DFT results

(101)-oriented alpha-cristobalite SiO2 with 4.9 Q3 Si-OH surface sites per nm², band of the Si-O stretch of OH bonded to Si (mixed with the motion of the slab's own bonds; bend of OH bonded to Si; the higher in wavenumber of 2 such; one mode per cell) at the reacting site before the step O-MoCl4* + H2O → O-MoCl3(OH)* + HCl (earlier: MoCl5 binds at O-H and loses Cl as HCl), supercell cross-section 1.6 nm² by DFT (PBEsol) => mean bond length ⟨r⟩ of the stretching bonds 1.632 Å
(0001)-oriented β-Si3N4 with 6.0 NH2 and 6.0 NH surface species per nm², band of the C-C stretch of CH3 bonded to C (mixed with the wag of CH2 bonded to C and Si; one mode per cell) at the reacting site after the step N-H* + Si(nPr)Cl3 → N-Si(nPr)Cl2* + HCl, supercell cross-section 1.5 nm² by rev-vdW-DF2 (remark: the product may have lower forms) => mean bond length ⟨r⟩ of the stretching bonds 1.528 Å
clean Si(001)-2×1, band of the symmetric Si-Cl stretch of Cl bonded to Si (one mode per cell) at the reacting site after the step SiH2Cl2(g) → SiHCl2* + H* (at the two atoms of one dimer (bare Ge and bare Ge)), 2.4 nm² cell by r²SCAN+rVV10 (remark: the product may have lower forms) => mean bond length ⟨r⟩ of the stretching bonds 2.049 Å, longitudinal Cartesian force constant between the bonded atoms 14.9 eV/Å², contribution of the assigned motion to the band 73 %
hydroxylated monoclinic HfO2(-111) with terminal and bridging OH densities of 2.3 and 2.3 nm⁻² respectively, band of the antisymmetric Hf-O stretch of O bonded to three Hf (mixed with the skeletal bend at Hf bonded to Cl and six O; one mode per cell) at the reacting site after the step O-H* + HfCl4 → O-HfCl3* + HCl, supercell cross-section 1.3 nm² by r²SCAN+rVV10 (remark: the product may have lower forms) => mean bond length ⟨r⟩ of the stretching bonds 2.020 Å, longitudinal Cartesian force constant between the bonded atoms 9.9 eV/Å², contribution of the assigned motion to the band 40 %
OH-terminated α-Al2O3(0001) with 15.3 bridging OH nm⁻², band of the O-H stretch of hydrogen-bonded OH bonded to two Al (one mode per cell) at the reacting site before the step O-H* + MoF6 → O-MoF5* + HF, supercell cross-section 1.4 nm² by rev-vdW-DF2 => mean bond length ⟨r⟩ of the stretching bonds 0.986 Å